Cr7 Mo1 [I4/mmm], (001) biaxial strain, ε = +1% / r²SCAN / lowest zone-center optical phonon frequency (negative if imaginary) 169.0 cm⁻¹
Mo5 Sc1 [C2/m], 12 GPa / GGA-PBEsol / electronic density of states near the Fermi level (within about 0.2 eV) 0.640 states/eV per atom